{"compound": "Ta4N5", "space_group": "#87", "system": "Sb incorporated on the Ta sublattice, 1 out of 16", "method": "r²SCAN", "density of states within about 0.4 eV of the Fermi energy [states/eV per atom]": 0.185}
{"compound": "V4C2PS", "space_group": "P-6m2", "method": "DFT-LDA", "density of states within about 0.4 eV of the Fermi energy [states/eV per atom]": 0.613}
{"compound": "Mg2HfPt3", "space_group": "#164", "method": "vdW-DF-C09", "density of states within about 0.4 eV of the Fermi energy [states/eV per atom]": 0.460}
{"compound": "Sc3Rh", "space_group": "Pnma", "method": "r²SCAN+rVV10", "density of states within about 0.4 eV of the Fermi energy [states/eV per atom]": 0.897}